We ran r²SCAN+rVV10 on HgInAlS$_4$(100) surface (space group I$\bar{4}$) (remark: a learned potential puts a cut that couldn't be used 0.06 J/m² lower) and found that its semilocal ionisation energy is 7.12 eV and its semilocal electron affinity is 4.93 eV.